Computed values

## TiNb2C (P63/mmc), (10-10) surface, 5.3 Å film
HISS results
density of states within about 0.2 eV of the Fermi energy: 0.324 states/eV per atom

## ScMnSi, (100) slab, thickness ≈ 8 Å, indices referred to the ordered cell, V substituted for the outermost Mn
PBEsol results
density of states within about 0.2 eV of the Fermi energy: 0.790 states/eV per atom
spin polarization near the Fermi level: -10.87 %
maximum site-projected spin moment: 0.661 Bohr magnetons

## tetragonal ZrCoPt2 (I4/mmm)
v2-sregTM results
density of states within about 0.2 eV of the Fermi energy: 0.453 states/eV per atom
Fermi-surface average of vF: 4.398 10⁵ m/s
spin polarization near the Fermi level: -15.37 %
maximum site-projected spin moment: 1.707 Bohr magnetons

## orthorhombic Ag6ZnSn2 (Immm)
r²SCAN results
density of states within about 0.2 eV of the Fermi energy: 0.310 states/eV per atom

## tetragonal LaCuZnGa2(100) surface (I-4m2), 4.3 Å slab
r²SCAN+SOC results
density of states within about 0.2 eV of the Fermi energy: 0.798 states/eV per atom

## tetragonal ordered Hf0.5Zr1.5Au(110) surface (P4mm), 9.2 Å slab
HSE06 results
density of states within about 0.2 eV of the Fermi energy: 1.005 states/eV per atom

## rhombohedral Ca2LaAg2Ge2(11-20) surface (R-3m), 6.8 Å slab
HSE06 results
density of states within about 0.2 eV of the Fermi energy: 0.390 states/eV per atom

## cubic Ni8N(111) surface (Fm-3m), 8.2 Å slab
r²SCAN results
density of states within about 0.2 eV of the Fermi energy: 1.151 states/eV per atom
spin polarization near the Fermi level: -61.41 %
maximum site-projected spin moment: 0.983 Bohr magnetons

## tetragonal Pt3Pd2(110) surface (I4/mmm), 7.8 Å slab
N12 results
density of states within about 0.2 eV of the Fermi energy: 1.804 states/eV per atom

## rhombohedral Pt2CuIn4(10-11) surface (R-3m), 7.4 Å slab
r²SCAN+SOC results
density of states within about 0.2 eV of the Fermi energy: 0.414 states/eV per atom

## monoclinic Ca2RuSi2(001) surface (C2/m), 8.8 Å slab
HSE06 results
density of states within about 0.2 eV of the Fermi energy: 0.593 states/eV per atom

## Ca3Sn (P63/m)
vdW-DF3-opt1 results
density of states within about 0.2 eV of the Fermi energy: 0.343 states/eV per atom

## trigonal CoSeS (P3m1), atomically thin sheet, layer count 3
r²SCAN+rVV10 results
density of states within about 0.2 eV of the Fermi energy: 0.593 states/eV per atom

## Mg2NiAg (P4/mmm), (110) surface, 19.5 Å film
HSE06 results
density of states within about 0.2 eV of the Fermi energy: 0.339 states/eV per atom

## hexagonal LaIrGe (P63/mmc)
mBEEF results
density of states within about 0.2 eV of the Fermi energy: 0.745 states/eV per atom

## ScSb (P63/mmc), (11-20) surface, 8.2 Å film
PBEsol results
remark: doubtful
density of states within about 0.2 eV of the Fermi energy: 0.195 states/eV per atom